{"formula": "tetragonal BaRu2P2", "sg": "I4/mmm", "xc": "PBEsol", "density ρ [g cm⁻³]": 6.927, "average distance from each atom to its closest neighbor [Å]": 2.522, "unit-cell parameter a [Å]": 4.015, "lattice parameter c [Å]": 11.94, "mean distance between the ruthenium site and the 4 closest atoms [Å]": 2.305}
{"formula": "rhombohedral ordered TaAs0.5P0.5", "sg": "R3m", "xc": "PBEsol", "density ρ [g cm⁻³]": 11.84, "average distance from each atom to its closest neighbor [Å]": 2.530, "unit-cell parameter a [Å]": 3.394, "lattice parameter c [Å]": 19.73, "mean distance between the tantalum site and the 6 closest atoms [Å]": 2.559}
{"formula": "orthorhombic Ni3RhAl6", "sg": "Amm2", "xc": "r2SCAN", "density ρ [g cm⁻³]": 5.707, "average distance from each atom to its closest neighbor [Å]": 2.488, "unit-cell parameter a [Å]": 4.273, "cell length b [Å]": 4.272, "lattice parameter c [Å]": 14.05, "average distance from Ni to its 8 nearest neighbors [Å]": 2.523}
{"formula": "Hg4CdSSe4", "sg": "Imm2", "xc": "r2SCAN", "density ρ [g cm⁻³]": 7.283, "average distance from each atom to its closest neighbor [Å]": 2.625, "unit-cell parameter a [Å]": 4.338, "cell length b [Å]": 21.69, "lattice parameter c [Å]": 6.121, "mean distance between the mercury site and the 4 closest atoms [Å]": 2.665}
{"formula": "tetragonal ordered Hf2.5Ti0.5Fe2Ni", "sg": "I4/mmm", "xc": "r2SCAN", "density ρ [g cm⁻³]": 11.82, "average distance from each atom to its closest neighbor [Å]": 2.677, "unit-cell parameter a [Å]": 4.345, "lattice parameter c [Å]": 19.07, "average distance from Hf to its 8 nearest neighbors [Å]": 2.701, "average distance from Ti to its 8 nearest neighbors [Å]": 2.649}
{"formula": "cubic ordered Mg0.75Hg0.25Te", "sg": "P-43m", "case": "uniaxially strained by +3% along [001]", "xc": "HSE06", "density ρ [g cm⁻³]": 4.738, "average distance from each atom to its closest neighbor [Å]": 2.809, "shortest Te–neighbor distance in the first coordination shell [Å]": 2.802, "maximum distance from Te to its first-shell neighbors [Å]": 2.853, "mean transverse strain ε_trans [%]": -1.162}
{"formula": "cubic NaCdP", "sg": "F-43m", "xc": "r2SCAN", "density ρ [g cm⁻³]": 4.274, "average distance from each atom to its closest neighbor [Å]": 2.759, "unit-cell parameter a [Å]": 6.371, "mean distance between the phosphorus site and the 8 closest atoms [Å]": 2.759}
{"formula": "LaYCu2In6", "sg": "Amm2", "xc": "r2SCAN", "density ρ [g cm⁻³]": 7.452, "average distance from each atom to its closest neighbor [Å]": 2.719, "unit-cell parameter a [Å]": 6.294, "cell length b [Å]": 6.291, "lattice parameter c [Å]": 11.75, "average distance from La to its 16 nearest neighbors [Å]": 3.536}